HSE12 gives NbPdSi (Pnma) a DOS within ~0.4 eV of E_F of 0.377 states/eV per atom.